[DFT-r2SCAN] F on O's site in amorphous In-Ga oxide (In:Ga = 1:1), charge +1, as a fluoride ion, with F bonded to Ga at 2.07 Å, In at 2.19 Å (remark: a learned potential made the glass): highest harmonic wavenumber of the defect's atoms, with the host held = 334 cm-1, Bader charge of that F = -0.80 e
[B3LYP-D4/C-PCM] HF pathway for Si–N cleavage of the SiO_xN_y model cluster Si(OSiH3)(NH2)2-NHSiH3 in water, with 3 extra explicit water molecules and 1 M etchant, via an associative route (remark: this method missed its lab check; probably overstates the barrier, as another protonated group would leave first; ωB97M-V's Si-N barriers are far below those from measured etch rates): Gibbs energy rise at 25 °C (between the two points that set ωB97M-V's barrier) = 56.0 kJ/mol
[DFT-r2SCAN] amorphous In-Ga-O with In:Ga = 3:1, O atom (bonded to 2 In and 1 Ga; 3.91 Å from the defect) at interstitial H (charge -1; as H on metal; nearest metals In at 1.8 Å, In at 2.0 Å, Ga at 3.3 Å, Ga at 3.4 Å and Ga at 3.5 Å) (remark: such values missed their lab check; a learned potential made the glass; usually not the lowest form at this charge; includes a lasting rearrangement of the glass): quadrupole coupling C_Q of ¹⁷O = 5.22 MHz, field-gradient asymmetry η = 0.45
[r2SCAN on HSE06 geometries] β-silicon nitride in P63/m, Fe interstitial defect (Fe_i), charge +2, spin 2, about Ci symmetry, nucleus: Si with 4 N at 1.72 to 1.78 Å, 3.47 Å from the atom with the most spin, mean of 2 alike, the highest in isotropic coupling's size of 3 such: net spin on the atom (in its Voronoi cell) = 0.001 electrons
[DFT-r2SCAN] amorphous In-Ga-O with In:Ga = 1:5, hydroxyl's H at interstitial H (charge +1) (remark: such values missed their lab check, which had only other elements; a learned potential made the glass; some sites include a lasting rearrangement of the glass): size of the quadrupole coupling C_Q of ²H (mean over 8 sites) = 0.243 MHz, size of the quadrupole coupling C_Q of ²H (lowest of 8 sites) = 0.197 MHz, size of the quadrupole coupling C_Q of ²H (highest of 8 sites) = 0.291 MHz, scatter (1σ) of the size of the quadrupole coupling C_Q of ²H (over 8 sites) = 0.033 MHz, size of the quadrupole coupling C_Q of ²H (mean over the 4 sites where its O is bonded to 2 Ga) = 0.240 MHz, size of the quadrupole coupling C_Q of ²H (mean over the 3 sites where its O is bonded to 1 In and 1 Ga) = 0.242 MHz
[r2SCAN + Landauer transport] F at the symmetric Σ9 (114)[1-10] tilt GB in Mo (bcc), interstitial solute, 4.75×10¹⁴ atoms/cm² (remark: this method missed its lab check on pure metals' clean boundaries): specific resistance added to the clean boundary's = 0.356 fΩ m², specific resistance = 1.25 fΩ m², mean electron reflection probability = 60.5 %, Landauer conductance per area = 0.4854 ×10¹⁵ S/m²
[PBEsol ΔSCF on r2SCAN+rVV10 geometries] TiN(100) (clean surface), C atom (in C3H7Cl2Si; bonded to 2 H, C and Si) of reacted Si(nPr)Cl3 (split into C3H7Cl2Si (on Ti) and Cl (on Ti)), θ = 0.86 nm⁻² (remark: not checked against measurements; other products may be lower; the hole is probably overscreened in this small cell; a charge-transfer final state, so the main line may lie higher): core-level C 1s binding-energy shift (relative to C bonded to 2 H, C and Si in gaseous Si(nPr)Cl3, after adding the adsorbate-free surface's work function) = -3.26 eV
[PW6B95-D3(BJ)//ωB97X-D3(BJ)] the reactant complex of the gas-phase ligand exchange RhCl(CO)2 + Si2H6 → RhH(CO)2 + SiH3SiH2Cl, singlet (remark: not checked against measurements): enthalpy at 298 K relative to the separated reactants = -86.5 kJ/mol